Calculated properties

compound  case  method  remark  result
thermal ALD recipe for Ru on Ru(0001) that doses Ru(COD)(CO)3 before H2  doses: 10 Pa for 2 s then 100 Pa for 10 s, with 5 s purges, cod: 1,5-cyclooctadiene  a mean-field microkinetic model on optB88-vdW//rev-vdW-DF2 (worse than guessing on published processes)  this model missed its lab check; the model has no sink for the precursor's carbon, so any that stays limits growth; self-limited growth, with solid C favoured  net GPC (Ru, 400 °C) 0.34 atoms/nm²
clean C54-TiSi2(001) surface  reaction SiMe3(NMe2) → C5H14NSi* + H* (by C-H scission; SiMe3(NMe2) = (dimethylamino)trimethylsilane), in-plane cell area 1.57 nm², pressure of the gas 10 Pa  transition-state theory on optB88-vdW//r2SCAN+rVV10  r2SCAN+rVV10 missed its lab check on sticking probabilities; includes a rearrangement of the surface; the slab has a lower form  Arrhenius activation energy at 250 °C, relative to the adsorbed state 0.84 eV; log10 of the first-order rate constant for reaction of the adsorbed species, in s⁻¹, at 250 °C 4.4
gas-phase reaction Fe(hfac)3 + H2O → Fe(OH)(hfac)2 + Hhfac  hfac: hexafluoroacetylacetonato  transition-state theory on r2SCAN-D4//PBE0-D3(BJ)  not checked against measurements; the saddle lies below the separated products; a ground state's spin is unsure; the barrier from the reactants' complex may be much higher  lg(k′/s⁻¹) at 200 °C and 100 Pa coreactant partial pressure, pseudo-first-order -4.8; lg(k′/s⁻¹) at 300 °C and 100 Pa coreactant partial pressure, pseudo-first-order -3.5; lg(k′/s⁻¹) at 400 °C and 100 Pa coreactant partial pressure, pseudo-first-order -2.6
hydrogenated amorphous SiCN with 39 atomic percent hydrogen (simulated as Si36N22C28H54)  one N2 molecule, at rest in the deepest energy well of a single cell, centered 2.17 Å from the closest atom of the undisturbed matrix, with a closest contact of 2.57 Å between N and H  r2SCAN+rVV10  the glass is a bond-switching model  sum of the net Bader charges of the molecule's atoms -0.03 e; intramolecular bond distance 1.112 Å; maximum host-atom displacement 0.58 Å; energy cost of deforming the glass 0.06 eV